Crystal; Space group; Case; Method; Result; lab value
TlF; Fm-3m; -; HSE06; calculated VBM–CBM gap 2.98 eV; -
CsMnSb; #129; -; r²SCAN+rVV10; "maximum spin polarization of the current over all directions 0.0 %; maximal altermagnetic spin-splitting energy 0.00 eV; average altermagnetic (AM) splitting of opposite-spin bands 0.000 eV"; -
CaYMoO4; #91; -; r²SCAN+U; magnetic moment 0.00 Bohr magnetons per atom; -
CoPdCl4; #10; -; r²SCAN+U; mean atomic volume 22.7 Å3/atom; -
Sc2PtIn; Fm-3m; -; r2SCAN; formation energy -0.85 eV per atom; -
RbScSiO4; P63; -; r2SCAN; "volumetric mass density 3.04 g/cm3; energy above the lowest-energy combination of other phases 33 meV/atom; cohesive energy 6.07 eV per atom"; -
CsCuSe; #194; -; HSE06; calculated VBM–CBM gap 1.47 eV; -
Fe2Co2Ga; #166; -; r2SCAN; "volumetric mass density 8.49 g/cm3; energy above the lowest-energy combination of other phases 46 meV/atom; cohesive energy 4.50 eV per atom; density of states at the Fermi level 0.50 per eV per atom"; -
U4Al13; #229; -; PBE; formation energy -0.12 eV per atom; -
Li2BaTe2; P-3m1; -; HSEsol; mean atomic volume 30.4 Å3/atom; -
BaSi3P4S; #24; -; r²SCAN+rVV10; "volumetric mass density 3.27 g/cm3; energy above the lowest-energy combination of other phases 148 meV/atom; cohesive energy 4.33 eV per atom"; -
MnFeGaS4; #82; -; HSE06; calculated VBM–CBM gap 1.87 eV; -
K2MgB3P5; #4; -; r²SCAN+rVV10; calculated VBM–CBM gap 2.06 eV; -
Ti3Zn2B5; #166; -; PBE; formation energy -0.80 eV per atom; -
ReSbO6; #46; -; r2SCAN; calculated minimum direct energy gap 2.68 eV; -
MnPdF6; #14; -; r²SCAN+U; "site magnetic moment (max.) 2.67 μB; magnetization 0.56 T; FM stabilisation energy against the most favourable competing order 3 meV per magnetic atom"; -
UNi4B2; P42/mnm; -; r2SCAN; "volumetric mass density 10.80 g/cm3; cohesive energy 5.52 eV per atom; density of states at the Fermi level 0.78 per eV per atom"; -
AlWO4; #12; (20-1) surface, against: water; band alignment (HSE06, as a correction to r²SCAN); "height of the HSE06 conduction band edge above the water reduction level at pH 7 -1.43 eV; HSE06 driving force for water oxidation at pH 7 2.55 eV; limiting margin by which the HSE06 band edges straddle the water redox potentials at pH 7 -1.43 eV"; -
TiCl3; #2; -; r²SCAN+U; "volumetric mass density 2.49 g/cm3; energy above the lowest-energy combination of other phases -104 meV/atom"; TiCl3 (phase not stated): density 2.71 g/cm³
Y2TaReN6; #5; -; r2SCAN; magnetic moment 0.00 Bohr magnetons per atom; -
CsIr2Ge2; #139; -; r2SCAN; mean atomic volume 25.0 Å3/atom; -
Li2NiCrO4; #74; -; a test of r²SCAN's magnetic order (no splitting calculated); HSE06-calculated average altermagnetic (AM) splitting of opposite-spin bands 0.000 eV; -
Pb(OH)4; Fdd2; -; r²SCAN+rVV10; magnetic moment 0.00 Bohr magnetons per atom; -
KNiRuO4; #2; transition: Curie; r²SCAN disordered spins, mean field; Curie temperature T_C in the mean-field approximation from the spin-disordered state 414 K; -